Calculated properties

| formula | symmetry | case | functional | remark | result |
|---|---|---|---|---|---|
| Langmuir–Hinshelwood step SiH4* + Cl* → SiH3* + HCl* on Cl-precovered (8.9 Cl per nm²), Si-terminated Mo3Si(110) | - | supercell area of 1.35 nm² | harmonic transition-state theory on RPBE//rev-vdW-DF2 | the layer rearranges into a higher form than its reference, and a lower one may exist | log10 of the forward rate constant in site⁻¹ s⁻¹ at 200 °C and unit coverages -21.2; log10 of the forward rate constant in site⁻¹ s⁻¹ at 300 °C and unit coverages -15.8; log10 of the forward rate constant in site⁻¹ s⁻¹ at 400 °C and unit coverages -11.9; log10 of the site-normalized backward rate constant in s⁻¹ at unit coverages, 300 °C -9.7 |
| amorphous GaZnO_x (Ga/Zn = 5/1) | - | Ga atom (bonded to 4 O; 3.51 Å from the defect) at an O vacancy holding one H (charge -1; as H on metal; the missing O was bonded to 2 Ga and 2 Zn; nearest metals Zn at 1.6 Å, Ga at 1.8 Å, Ga at 2.1 Å, Zn at 2.2 Å and Ga at 3.2 Å) | DFT (r2SCAN) | not checked against measurements; a learned potential made the glass; metals trap two of the electrons; without the cell's charged background, about 0.2 eV higher per unit of positive charge; with the core hole its sign may differ | initial-state gallium 1s core-electron binding energy minus its mean value in the film without defects 0.17 eV; initial-state contribution to the Ga 1s binding energy shift, referenced to the same atom with no defect present -0.21 eV |
| titanium disilicide | No. 63 | interstitial Sb atom | PBEsol on r2SCAN geometries | not checked against measurements; it pushes an atom of Si off its site | dissolution energy of Sb, referenced to bulk Sb 6.15 eV |
| ZrS2 under ZrSSe (Se-Zr-S from the bottom), AbC BaC-stacked bilayer | - | stacking listed bottom to top, anions in uppercase, layers strained to a common in-plane lattice constant | DFT (LDA) | not checked against measurements | E_tot − E_tot(AbC AcB stacking) 4.35 meV per unit cell; interlayer gap Δz between the interfacial atomic planes 2.892 angstrom; potential step ΔV (upper minus lower vacuum) -48.0 mV; rigid-layer shear mode frequency 15.6 cm-1; interlayer breathing mode frequency in the rigid-layer approximation 39.2 cm-1 |
| clean, dimerized Si0.5Ge0.5(100) with p(2x2) dimer buckling | - | intact adsorbed H2O, at a coverage of 0.82/nm² | r2SCAN on r2SCAN+rVV10 geometries | one random arrangement of the alloy | vacuum level with the adsorbate relative to that of the adsorbate-free surface -0.58 eV |
| alpha-quartz GeO2 | P3121 | Ti on Ge's site, charge +1, spin 1/2, about C1 symmetry, nucleus: O with 1 Ge at 1.76 Å and 1 Ti at 1.77 Å, 2.89 Å from the atom with the most spin | r2SCAN on HSE06 geometries | a lower, rearranged state exists; in a test radical the isotropic part was over 25% off the all-electron value | isotropic ¹⁷O hyperfine constant A_iso -12.2 MHz; anisotropic part b of the ¹⁷O hyperfine interaction (A∥ = a_iso + 2b) -13.5 MHz |
| ZnO(10-10) (wurtzite), fluorinated, 11.9 F per square nanometre | - | C atom (in C5HF6O2; bonded to 3 F and C; one of 2 alike) of reacted hexafluoroacetylacetone (enol) (split into C5HF6O2 (on Zn) and H (on O)), at a coverage of 0.75/nm² | HSE06 ΔSCF on r2SCAN+rVV10 geometries | not checked against measurements; the surface is metastable, as it has a lower form; other products may be lower | C 1s chemical shift relative to C bonded to 3 F and C in gas-phase Hhfac, mean of 2 such atoms -0.45 eV |
| Ti(N(CH3)2)2Cl2 adsorbed on Al-terminated Al3Ti(110) precovered with 5.0 C2H5 per nm² | - | supercell area of 1.4 nm² | optB88-vdW//rev-vdW-DF2 | the same calculation in rev-vdW-DF2 missed its lab check on clean surfaces; it binds differently on the clean surface | weakening of adsorption relative to the clean surface (positive if weaker) 1.49 eV |
| tetragonal zirconium dioxide | - | Er dopant on a Zr site | hybrid DFT (HSE06) | not checked against measurements | highest stable charge q 1 e; q_min (lowest stable charge state) -1 e |
| F-terminated amorphous HfO2 (6.7 F nm⁻²) | - | C atom (bonded to 3 H and O) of intact adsorbed MeOH, at a coverage of 0.84/nm² | HSE06 ΔSCF on r2SCAN+rVV10 geometries | not checked against measurements; one small patch, and a learned potential made the glass; the surface is metastable, as it has a lower form; a bond of the surface opens | C 1s core-level shift (CLS) with respect to carbon bonded to 3 H and one O in the free methanol molecule 0.21 eV |
| amorphous Si2N2O with 1.7 NH2, 3.4 OH and 3.4 NH per nm² | - | etch step (*N)(*O)2Si(OH) + H2O(g) → (*O)2Si(OH)2 + *NH (H2O breaking the Si-N back bond, with a neighbouring group of the surface as the proton's relay), at the Si that starts bonded to O at 1.62, O at 1.63, O at 1.63 and N at 1.71 Å, whose 1.71 Å bond breaks, 1.18 nm² cell | transition-state theory on r2SCAN+rVV10 | this method missed its lab check on barriers; a higher saddle may lie on the way; a lower path may exist; its edge-sharing tetrahedra may be unusually reactive; one patch of a glass that a learned potential made; one site of one small amorphous model; the surface is metastable, as it has a lower form | log10 of the rate of passage through the TS in s⁻¹ per free site from the gas-phase reactant at 1 Torr and 250 °C -1.9; log10 of the rate of passage through the TS in s⁻¹ per free site from the gas-phase reactant at 1 Torr and 600 °C -0.7; log10(k/s⁻¹) for barrier crossing from the adsorbed state at 25 °C -8.4; log10(k/s⁻¹) for barrier crossing from the adsorbed state at 250 °C 0.5; log10(k/s⁻¹) for barrier crossing from the adsorbed state at 600 °C 5.1 |
| amorphous In-Ga-Zn oxide (In:Ga:Zn = 1:1:2) | - | Zn atom (bonded to 4 O; 3.21 Å from the defect) at an O vacancy holding two H (charge 0; as two H on metals; the missing O was bonded to 2 In and 2 Zn; nearest metals Zn at 1.8 Å, In at 2.2 Å, In at 2.4 Å, Zn at 2.6 Å and Ga at 3.3 Å) | HSE06 on r2SCAN geometries | such values missed their lab check; a learned potential made the glass | ⁶⁷Zn quadrupole coupling C_Q (eQV_zz/h) -25.0 MHz |